{"compound": "ScMn3Ni8", "space_group": "P3m1", "system": "Fe-on-Mn substitution (next to 3 Mn, 12 Ni and 1 Sc), 1-in-9 replacement", "method": "r2SCAN", "substitutional energy [eV]": 0.74}